Computed values

r²SCAN run on (SiO2)0.64(MgO)0.27(TiO2)0.09 glass (remark: a learned potential made the glass) finished: zero-frequency dielectric constant = 6.663
r2SCAN with HSE06's shift run on Si0.82Al0.1Ba0.08O0.43N0.96 glass (remark: a learned potential made the glass) finished: calculated band gap energy by the Tauc method = 4.683 eV, index of refraction at 633 nm = 1.882
r2SCAN+rVV10 run on (Na2O)0.252(Al2O3)0.23(SiO2)0.296(MgO)0.222 glass (remark: a learned potential made the glass; this method failed its lab check; its conductivities tend to be low) finished: harmonic (Allen-Feldman) thermal conductivity at 100 K = 0.485 W/(m·K), harmonic (Allen-Feldman) thermal conductivity at 150 K = 0.672 W/(m·K), harmonic (Allen-Feldman) thermal conductivity at 200 K = 0.794 W/(m·K), harmonic (Allen-Feldman) thermal conductivity at 250 K = 0.877 W/(m·K), harmonic (Allen-Feldman) thermal conductivity at 400 K = 1.01 W/(m·K), harmonic (Allen-Feldman) thermal conductivity at 500 K = 1.05 W/(m·K)
r2SCAN+rVV10 run on Al0.65Si0.35O1.22N0.3 glass (remark: a learned potential made the glass) finished: harmonic specific heat at 100 K = 0.217 J g⁻¹ K⁻¹, harmonic specific heat at 150 K = 0.384 J g⁻¹ K⁻¹, harmonic specific heat at 200 K = 0.533 J g⁻¹ K⁻¹, harmonic specific heat at 250 K = 0.658 J g⁻¹ K⁻¹, harmonic specific heat at 300 K = 0.759 J g⁻¹ K⁻¹, harmonic specific heat at 400 K = 0.904 J g⁻¹ K⁻¹